| formula | space group | system | functional | remark | result |
|---|---|---|---|---|---|
| Sr3Pt4Al4 | I-42m | - | HSE06 | - | density of states within about 0.4 eV of the Fermi level 0.361 states/eV per atom |
| Fe3Co5 | P3m1 | - | PBEsol+SOC | - | density of states within about 0.4 eV of the Fermi level 1.252 states/eV per atom; largest spin moment on one atom 2.455 μB; largest orbital moment on one atom, in size 0.086 μB |
| Ba2ScZrO6 | Fm-3m | Mo at the Zr position, 1 out of 4 | PBEsol | doubtful | substitution energy -0.28 eV |
| Ru3Co3Ni2Al4 | P2/m | - | PBEsol | - | calculated band gap 0.00 eV |
| CaPtAl4 | Cmcm | - | r2SCAN+SOC | - | volume 18.7 Å³ per atom |
| PtNi3 | R-3m | (10-10)-oriented surface, film 6.8 angstroms in thickness | HISS | doubtful: it includes the strain energy of another functional's geometry | surface energy 1.61 J/m² |
| Cu3NiTe4 | P-43m | - | LDA | - | density of states within about 0.4 eV of the Fermi level 0.729 states/eV per atom |
| GaAl5As3Sb3 | Pm | neutral As vacancy (site 2 of 3), 24-atom cell, from the pure elements | LDA | doubtful: it includes the strain energy of another functional's geometry | defect formation energy 3.89 eV |
| Ba4Ga2O | P2_1/m | - | HSE06 | - | density of states within about 0.4 eV of the Fermi level 0.615 states/eV per atom |
| Y5IrZn4 | P4/mmm | neutral Zn-on-Y antisite (site 3 of 3), 40-atom cell | r2SCAN | - | mean outward shift of the defect site's first shell of neighbours -0.133 Å; largest shift of a host atom 0.361 Å |
| In3GaAl3N7 | R3m | neutral In self-interstitial, 42 atoms per supercell | r2SCAN | - | largest shift of a host atom 1.519 Å |
| WRh3 | C2/m | neutral antisite W on the Rh sublattice (site 2 of 3), 32 atoms per supercell | HSE06 | - | density of states within about 0.4 eV of the Fermi level 0.514 states/eV per atom |
| Y2ScInN4 | C2/m | neutral Y vacancy (site 1 of 2), 32 atoms per supercell | r2SCAN | - | mean outward shift of the defect site's first shell of neighbours 0.123 Å; largest shift of a host atom 0.143 Å |
| SrCo2C2 | I4/mmm | Ni at the Co position, 1 out of 10 | PBEsol | - | substitution energy 0.62 eV |
| CrAl2 | I4_1/amd | (001)-oriented surface, film 17.3 angstroms in thickness | HISS | - | net moment 1.20 μB per atom |
| MgCd2Zn2Se5 | R3m | - | HSE06 | - | calculated band gap 1.83 eV |
| Tl4ZrSe4 | C2/m | sheet, 1 layer | TM | - | calculated band gap 1.32 eV |
| GaSF | P3m1 | sheet, 2 layers | r2SCAN | doubtful | electron affinity 3.25 eV |
| Hf4FeSi | P4/mcc | - | HSE12s | - | calculated band gap 0.00 eV |
| InGaNAs | Cm | (010) surface, 9.2 Å film | r2SCAN+rVV10 | - | electron affinity 4.57 eV |
| PtSn2Nb2S10 | Cm | - | HSE06+D3(BJ) | doubtful | mean electron mass 0.66 electron masses |
| ordered Cd0.6Zn0.4S | C2 | P at the S position (site 2 of 3), 20% P substitution | r2SCAN | - | lattice constant a 12.56 Å; lattice constant b 5.711 Å; lattice constant c 8.864 Å; mean distance from the doped site to its 4 nearest neighbours 2.414 Å; change in volume per atom 0.210 % |
| Ga6AlAsSb6 | R3m | - | GAM | - | density of states within about 0.4 eV of the Fermi level 0.050 states/eV per atom |
| elpasolite Rb2NaCrF6 | - | - | HSE06 | - | largest spin moment on one atom 2.584 μB |